a CHCHCHCHCHCH adsorbate on γ-phase TiAl(110) with Al termination was studied in rev-vdW-DF2 (remark: this method missed its lab check), where its formation energy ΔEf with respect to gaseous CH₄ and H₂ equals 6.29 eV.

PH₂/MoSi₂(10-11) (hexagonal phase, Si termination) was studied in RPBE//rev-vdW-DF2 (remark: the same calculation in rev-vdW-DF2 missed its lab check; the surface itself rearranges), where its formation energy ΔEf with respect to gaseous PH₃ and H₂ equals -0.92 eV.

Ta(HN(CH3)2)(N(CH3)2)4(NH2) adsorbed on N-terminated ε-TaN(10-11) was studied in RPBE//rev-vdW-DF2 (remark: the same calculation in rev-vdW-DF2 missed its lab check), where its formation energy ΔEf with respect to solid tantalum and gaseous CH₄, NH₃ and H₂ equals 10.63 eV.

CH₃CCH₂ adsorbed on Si-terminated t-WSi₂(112) was studied in optB88-vdW//rev-vdW-DF2 (remark: the same calculation in rev-vdW-DF2 missed its lab check), where its formation energy ΔEf with respect to gaseous CH₄ and H₂ equals 2.03 eV.

Within RPBE//rev-vdW-DF2, CHCO adsorbed on Ru(10-11) (remark: the same calculation in rev-vdW-DF2 missed its lab check) is found to have an E_f [CH₄(g)/H₂O(g)/H₂(g) reference] of 2.85 eV.

cyclo[CCHCHCHCH] adsorbed on Rh(111) was studied in r2SCAN+rVV10//rev-vdW-DF2 (remark: the same calculation in rev-vdW-DF2 missed its lab check; the slab's lower magnetic state isn't used), where its formation energy ΔEf with respect to gaseous CH₄ and H₂ equals 5.31 eV.

Within HSE06, oxygen vacancy, amorphous InGaZnO₄, 270 K/ps cooling (mean over 3 sites with 2 In + 1 Ga + 1 Zn around the O site, Fermi level at the conduction band minimum, against ½O2) (remark: a learned potential made the glass; not checked against measurements; some of its traps are shallow in r2SCAN, and may ionise in a larger cell) is found to have a formation energy of the defect in the 0 charge state of 3.49 eV.

Within r2SCAN+rVV10//rev-vdW-DF2, CHCHCHCHCH adsorbed on the Al/Rh termination of RhAl(110) (remark: the same calculation in rev-vdW-DF2 missed its lab check) is found to have a formation energy ΔEf with respect to gaseous CH₄ and H₂ of 6.40 eV.

Within rev-vdW-DF2, Si₂ adsorbed on the Ni/Si termination of NiSi(111) (remark: this method missed its lab check; an adsorbate's atoms are at most weakly bonded to each other) is found to have a formation energy ΔEf with respect to gaseous SiH₄ and H₂ of -0.87 eV.

Within HSE06, oxygen vacancy near the a-Al₂O₃/a-SiO₂ interface (2.1 Å into the amorphous Al2O3 from interface 2, at a site bonded to 3 Al, Fermi level at the VBM of amorphous Al2O3, against O2 molecules) (remark: one site in one model; includes a wider rearrangement of the stack; not converged with the cell's size; a lower structure may be missing; not checked against measurements) is found to have a formation energy, charge state +2 of -0.68 eV.

O_i in a-In-Ga-Zn-O (In:Ga:Zn = 2:1:3) (at a site where it rests at charge 0 as a peroxide ion, with O bonded to Ga at 1.91 Å, In at 2.38 Å, and O bonded to Zn at 2.01 Å, Zn at 2.02 Å, Zn at 2.15 Å, Fermi level at the conduction band minimum, against ½O2) was studied in r2SCAN (remark: a learned potential made the glass; not checked against measurements, and a related check on crystals missed; one site in one model; includes a lasting rearrangement of the glass), where its formation energy of the defect in the -2 charge state equals -0.48 eV.

SiH2F adsorbed on Mo(321) was studied in optB88-vdW//rev-vdW-DF2 (remark: the same calculation in rev-vdW-DF2 missed its lab check), where its E_f [HF(g)/SiH₄(g)/H₂(g) reference] equals -3.57 eV.

Within r2SCAN+rVV10//rev-vdW-DF2, Al(N(CH3)2)(Me-amd) adsorbed on Al-terminated RuAl(100) (Me-amd: N,N'-dimethylacetamidinate) (remark: the same calculation in rev-vdW-DF2 missed its lab check) is found to have a formation energy ΔEf with respect to solid aluminum and gaseous CH₄, NH₃ and H₂ of 4.26 eV.

Al(CH3CH(CH2)CH3)Cp adsorbed on Al/Ir-terminated IrAl(110) was studied in RPBE//rev-vdW-DF2 (remark: the same calculation in rev-vdW-DF2 missed its lab check), where its reaction energy of formation from solid aluminum, gaseous CH₄ and gaseous H₂ equals 8.02 eV.

cyclo[CCHCHCHCHCH] adsorbed on Si-terminated C49-TiSi2(021) (axes a < c < b) was studied in rev-vdW-DF2 (remark: this method missed its lab check), where its formation energy ΔEf with respect to gaseous CH₄ and H₂ equals 5.92 eV.

an interstitial N2 molecule in amorphous In-Ga-Zn oxide (In:Ga:Zn = 2:2:1) (at a site beside a void where it rests at charge 0 as an N2 molecule, with N bonded to no metal, and N bonded to no metal, Fermi level at the conduction band minimum, against N2 gas) was studied in HISS (remark: a learned potential made the glass; not checked against measurements; without dispersion; one site in one model), where its formation energy of the defect in the 0 charge state equals 1.47 eV.

Within r2SCAN, interstitial O in amorphous In-Zn oxide (In:Zn = 1:3) (at a site where it rests at charge 0 as a peroxide ion, with O bonded to Zn at 1.98 Å, In at 2.18 Å, and O bonded to Zn at 1.94 Å, Zn at 2.08 Å, In at 2.27 Å, Fermi level at the conduction band minimum, against ½O2) (remark: a learned potential made the glass; not checked against measurements, and a related check on crystals missed; one site in one model) is found to have a formation energy of the defect in the -2 charge state of -0.36 eV.

self-trapped holes (a peroxide at charge +2) in amorphous In-Ga-Zn oxide (In:Ga:Zn = 1:3:2) (on atoms within a few Å of an O site at the top of the valence band, originally bonded to Zn at 1.89 Å, Zn at 1.98 Å, In at 2.04 Å, Fermi level at the conduction band minimum, against the perfect film) was studied in HISS (remark: a learned potential made the glass; not checked against measurements, and a related check on crystals missed; a single hole may be bound too weakly; one site in one model), where its formation energy of the defect in the +1 charge state equals 2.18 eV.

N-doped amorphous In-Zn-O (one N_O, In:Zn = 1:2) (at an O site originally bonded to Zn at 2.00 Å, In at 2.08 Å, Zn at 2.09 Å, In at 2.09 Å, Fermi level at the conduction band minimum, against ½N2 and ½O2) was studied in HSE06 (relaxed in HSE06) (remark: a learned potential made the glass; not checked against measurements, and a related check on crystals missed; one site in one model; may include the glass's own relaxation), where its formation energy of the defect in the +1 charge state equals 4.72 eV and its formation energy of the defect in the -1 charge state equals 4.01 eV.

AlHCl adsorbed on the Al/Sc termination of Al₃Sc(111) was studied in optB88-vdW//rev-vdW-DF2 (remark: the same calculation in rev-vdW-DF2 missed its lab check), where its ΔE_form with Al(s) and HCl(g) as reference states equals -2.10 eV.

H interstitial (H_i) near the interface, nitrided SiO₂ on 4H-SiC polar faces (1.5 Å into the amorphous SiO2 from interface 1, the Si face, (0001), of 4H-SiC against nitrided SiO2, bonded to 1 C at charge +2, bonded to 1 C at charge -1, Fermi level at the VBM of 4H-SiC, against H2 molecules) was studied in HSE06 (remark: one site in one model; includes a wider rearrangement of the stack; not converged with the cell's size; not checked against measurements), where its formation energy, charge state +1 equals -2.45 eV.

Within optB88-vdW//rev-vdW-DF2, Co(CH₃CH(CH₃)NCHCNCH(CH₃)CH₃) adsorbate on CoSi₂(111) with Si termination (remark: the same calculation in rev-vdW-DF2 missed its lab check) is found to have a formation energy ΔEf with respect to solid cobalt and gaseous CH₄, NH₃ and H₂ of 5.47 eV.

an interstitial O₂ molecule in amorphous In-Ga-Zn oxide (In:Ga:Zn = 1:2:1) (at a site beside a void where it rests at charge 0 as a triplet O2 molecule, with O bonded to no metal, and O bonded to no metal, Fermi level at the conduction band minimum, against O2 gas) was studied in r2SCAN (remark: a learned potential made the glass; not checked against measurements, and a related check on crystals missed; without dispersion; one site in one model), where its formation energy of the defect in the 0 charge state equals 0.61 eV, its formation energy of the defect in the -1 charge state equals 0.05 eV and its formation energy of the defect in the -2 charge state equals -0.22 eV.

interstitial O₂ in amorphous In-Ga-O (In:Ga = 2:1) (at a site beside a void where it rests at charge 0 as a triplet O2 molecule, with O bonded to no metal, and O bonded to In at 2.62 Å, Fermi level at the conduction band minimum, against O2 gas) was studied in r2SCAN (remark: a learned potential made the glass; not checked against measurements, and a related check on crystals missed; without dispersion; one site in one model), where its formation energy of the defect in the 0 charge state equals 1.52 eV, its formation energy of the defect in the -1 charge state equals 1.05 eV and its formation energy of the defect in the -2 charge state equals 0.51 eV.